Simulation summary

When a top Zr atom (originally bonded to 6 F) carrying 3 Cl (the surface has 3 F fewer) on amorphous ZrF4 (a-ZrF4) (1.39 nm² cell) is calculated with r²SCAN+rVV10 (remark: a state may be metastable; one site of one small amorphous model), the QTAIM charge of the Zr atom is 2.67 e, the total Bader charge on the ligands is -1.78 e, the Δz(Zr), outward positive is 0.01 Å, the shortest surface bond of the Zr atom is 2.07 Å and the number of surface bonds retained by the Zr atom is 4.